Simulation summary

When the reaction TiCl4(g) + 4 SiH2I2(g) → TiSi2(s) + 2 SiCl2(g) + 8 HI(g) is calculated with RPBE//rev-vdW-DF2 (remark: this method missed its lab check, putting depositions too far uphill), the ΔE_el for the reaction is 7.84 eV, the Δ_rG at 200 °C, p_i = 1 bar for every gas is 4.37 eV, the Δ_rG at 300 °C, p_i = 1 bar for every gas is 3.74 eV and the Δ_rG at 400 °C, p_i = 1 bar for every gas is 3.10 eV. When a shorted metal-ferroelectric-metal structure of Pca2_1 Hf0.5Zr0.5O2(111) with Ru(0001) as top and bottom electrodes (6 cation planes thick, ordered alloy, hcp Ru strained to fit the film, abrupt single-domain model, polarization counted from cubic fluorite, with W in place of all the outermost cations and 1 O added for each outermost cation at its top interface, at the top electrode) is calculated with spin-polarized r2SCAN+rVV10 on geometries relaxed without spin (remark: the same calculation in r2SCAN+rVV10 missed its lab check; includes any change in the interface's bonding), the Δφ_Bn on switching P from pointing toward the electrode to pointing away from it is 0.34 eV. When a gain peak (mostly the O-H stretch of OH bonded to three Zn) in the infrared difference spectrum (after less before, reacting groups only, field normal to the surface, 20 cm-1 line width) of the step O-H* + MoO2Cl2 → O-MoO2Cl* + HCl on OH-terminated wurtzite ZnO(0001) (5.6 bridging OH nm⁻²) (1.1 nm² per periodic cell) is calculated with r2SCAN+rVV10 (remark: such values missed their lab check in r2SCAN+rVV10; the slab has an unscreened polarization field; the product may have lower forms), the ν̃_harm is 3785 cm⁻¹. We ran DFT (r2SCAN) on a pair made of a N substitutional on O and a H interstitial defect in monoclinic zirconia (ground-state structure at each charge state q) (remark: not checked against measurements) and found that its ΔV_rel (q = +2, E_F = E_V) is 2.9 Å³, its relaxation volume for q = +2, E_F at the CBM is 3.1 Å³, its strain derivative of the defect formation energy, dE_f/dε, for biaxial tension in the (001) plane, q = +2, E_F at the VBM is -26 meV/% and its linear coefficient of E_f(ε) for uniaxial stress in the [100] direction, ε > 0 in tension, charge state +2, ε_F at the VBM is 24 meV/%. We ran PBEsol ΔSCF on r2SCAN+rVV10 geometries on a surface Si atom (bonded to 4 Ni and Si, and to Sn of the adsorbate; level with the adsorbate-free surface's top heavy atom) beside intact adsorbed SnCl4 on pristine NiSi(010) in the Pnma setting with b as the smallest lattice parameter (adsorbed at an areal density of 0.89/nm²) (remark: its lab check passed, but had no case like this; the thin slab distorts; the surface is metastable, as it has a lower form; partly dissociated, with a bond stretched by over 18%; at best metastable, as a reacted form is lower) and found that its Si 2p3/2 core-level binding energy (CLBE, Fermi-level reference, aligned to one measured peak) is 99.64 eV and its binding energy offset of the silicon 2p3/2 photoemission peak from the substrate's own peak is -0.12 eV. We ran ωB97M-V//ωB97X-D3(BJ) on the gas-phase dissociative ionization e⁻ + GaMe(NHMe) → Ga(NHMe) + CH3⁺ + 2 e⁻ (remark: not checked against measurements) and found that its minimum energy thermochemically required for the reaction at 0 K is 10.83 eV. We ran ωB97M-V//PBE0-D3(BJ) in PySCF on the gas-phase reaction BCpMe2 → BCpMe + Me (remark: not checked against measurements) and found that its bond-breaking enthalpy at 298 K is 398.9 kJ mol⁻¹. When an In atom (in C2H8HfInO3; bonded to 2 C and 2 O) of the adsorbed product of the step Hf-O-H* + InMe3 → Hf-O-InMe2* + CH4 (earlier: HfCl4 binds at O-H and loses Cl as HCl, then H2O replaces the grafted group's Cl with OH, releasing HCl (three times)) on α-cristobalite SiO2 (101) with silanol number α_OH = 4.9 nm⁻² (single silanols) (adsorbed at an areal density of 0.61/nm²) is calculated with HSE06 ΔSCF on r2SCAN+rVV10 geometries (remark: not checked against measurements; the product may have lower forms), the In 3d5/2 BE shift (ref. In with 3 C neighbors in InMe3 gas) is 0.07 eV. We ran transition-state theory on rev-vdW-DF2//r2SCAN+rVV10 on the reaction Hf(NMe2)4 → HfC8H24N4(H)* (in which the surface's O-H bond parts, with what it took from the surface in brackets; Hf(NMe2)4 = tetrakis(dimethylamido)hafnium) at a full inhibitor layer of aniline (bound by aniline + OH* → C6H6N* + H2O; 4.2 per nm²) on amorphous HfO2 with 6.7 OH per nm² (1.19 nm² cell, gas at 10 Pa) (remark: not checked against measurements; a product has no bond to the surface, and might desorb; one patch of a glass that a learned potential made; with estimated vibrations) and found that its log10 k_r (reverse reaction, k_r in s⁻¹) at 250 °C is 3.1. We ran PBEsol (partly with r2SCAN force constants) + T-matrix and Boltzmann transport on a Zn interstitial defect in β-silicon nitride (defects of charge +2 at 1×10²⁰ cm⁻³, no scattering by free electrons or holes, mean over crystal directions) (remark: the same calculation in r2SCAN missed its lab check on dopants that give free carriers; the defect's scattering is probably a little low; this method makes the pure crystal's conductivity far too high; rough, as an atom is too loosely held to be harmonic) and found that its κ_L (300 K, massless defect, IFC perturbation only) is 121 W/(m K). We ran PBEsol + transition-state theory with r2SCAN vibrations on a surface Li vacancy on L1_2-Al3Li(110) with Al/Li termination (top atoms rearranged into the most stable geometry found in the bulk-terminated surface cell) (remark: the same calculation in r2SCAN missed its lab check on pure metals' adatoms; this form of the face wouldn't be stable in equilibrium) and found that its log10 of the defect diffusion coefficient along [001] in cm²/s at 300 °C is -5.1, its log₁₀ δD (surface mass transport, cm³/s, 100 °C, along [001], stoichiometric) is -21.9, its log₁₀ δD (surface mass transport, cm³/s, 300 °C, along [001], stoichiometric) is -17.6 and its log₁₀ δD (surface mass transport, cm³/s, 400 °C, along [001], stoichiometric) is -16.4. When [Ba(C2H3O2)(H2O)7]+ (solvent: water) (distorted dodecahedral, singlet, ligand bound by 1 carboxyl O; ligand, in any protonation state: acetate) is calculated with ωB97M-V/SMD//B3LYP-D4 with no outer waters, the IAO-derived charge on the barium atom is 1.83 e, the intrinsic atomic orbital charge on the acetate ligand is -0.83 e, the average H2O ligand charge (IAO) is 0.00 e and the q_IAO(most positive H) is 0.424 e.